| compound | space group | functional | bulk elastic modulus [GPa] |
|---|---|---|---|
| rhombohedral TlNi15CrSi7O32 | #160 | r²SCAN+U | 211 |
| tetragonal Hf2Ta2Cu2Ge2Si4SeS | #99 | r2SCAN | 144 |